formula & symmetry & system & method & remark & ΔE$_f$ [eV] \\
\hline
tetragonal ordered Cd$_{0.25}$Hg$_{0.75}$Te & I$\bar{4}$2m & neutral vacancy on the Hg sublattice (site 1 of 2), 32-atom cell, from the pure elements & DFT (r2SCAN) & doubtful & 1.6 \\
MgRh2In & P4/mmm & neutral In-on-Rh antisite, 32-atom cell, from the pure elements & hybrid DFT (HSE06) & doubtful: it includes the strain energy of another functional's geometry & 1.4 \\